Q: What does LDA give for polar orthorhombic (Pca21) HfO2 with La on 6.25% of the cation sites and compensating vacancies on 1.56% of the O sites ((001) film at 0% biaxial strain, one quasi-random Hf30La2O63 cell, lowest unconstrained path found for polarization reversal in 32 formula units) (remark: not checked against measurements)?
A: The ferroelectric switching barrier is 38.7 meV per formula unit.

Q: What does PBEsol give for wurtzite GaN with Ca on 8.33% of the cation sites and Zr on 8.33% of the cation sites ((0001) film at -2% biaxial strain, one quasi-random Ga40Ca4Zr4N48 cell, uniform polarization reversal through the layered hexagonal structure) (remark: not checked against measurements)?
A: The ferroelectric switching barrier is 502.0 meV per formula unit, the ΔE between final and initial polarization states, E_final − E_initial, with dopants kept on their original sites is 13.3 meV per formula unit and the Ps along c (ΔP/2) is 131.9 μC/cm2.

Q: What does r2SCAN+rVV10 give for wurtzite-structure AlN containing 4.17 at.% strontium and 4.17 at.% zirconium relative to total cations (stress-free, one quasi-random Al44Sr2Zr2N48 cell, lowest unconstrained path found for polarization reversal in 48 formula units) (remark: not checked against measurements)?
A: The ferroelectric switching barrier is 77.3 meV per formula unit.

Q: What does r2SCAN+rVV10 give for polar orthorhombic (Pca21) Hf0.5Zr0.5O2 with La on 6.25% of the cation sites and W on 3.12% of the cation sites (stress-free, one quasi-random Zr15Hf14La2WO64 cell, uniform polarization reversal with oxygen crossing the cation planes, through Pbcm) (remark: not checked against measurements)?
A: The ferroelectric switching barrier is 139.1 meV per formula unit, the ΔE between final and initial polarization states, E_final − E_initial, with dopants kept on their original sites is 3.8 meV per formula unit and the Ps along c (ΔP/2) is 67.6 μC/cm2.

Task: estimate the HSE06 on r2SCAN+rVV10 geometries result for polar orthorhombic (Pca21) HfO2 with Y on 6.25% of the cation sites and V on 6.25% of the cation sites (stress-free, one quasi-random Hf28Y2V2O64 cell, uniform polarization reversal with the polar and spacer layers swapping roles) (remark: not checked against measurements; may be too low, as this method's own top may lie elsewhere; another path to the same state is lower).
Answer: ferroelectric switching barrier 12.6 meV per formula unit

Task: estimate the r2SCAN result for wurtzite-structure AlN containing 25 at.% magnesium and 8.33 at.% tungsten relative to total cations (stress-free, one quasi-random Al32Mg12W4N48 cell, lowest unconstrained path found for polarization reversal in 48 formula units) (remark: not checked against measurements).
Answer: ferroelectric switching barrier 79.3 meV per formula unit

Q: What does HSE06 on r2SCAN+rVV10 geometries give for polar Pca2₁ HfO2 containing Sc on 12.5% of cation sites together with compensating O-site vacancies on 3.12% of O sites ((001) film at +2% biaxial strain, one quasi-random Hf28Sc4O62 cell, lowest unconstrained path found for polarization reversal in 32 formula units) (remark: not checked against measurements; the path passes a structure below both polar states)?
A: The ferroelectric switching barrier is 25.1 meV per formula unit.

Q: What does HSE06 on r2SCAN+rVV10 geometries give for polar orthorhombic (Pca21) Hf0.5Zr0.5O2 with La on 6.25% of the cation sites and P on 6.25% of the cation sites (stress-free, one quasi-random Hf14Zr14La2P2O64 cell, lowest unconstrained path found for polarization reversal in 32 formula units) (remark: not checked against measurements; the polar phase is strongly distorted; a more distorted form of the stress-free polar phase is lower; the path passes a structure below both polar states; its saddle is one of uniform reversal)?
A: The ferroelectric switching barrier is 6.7 meV per formula unit.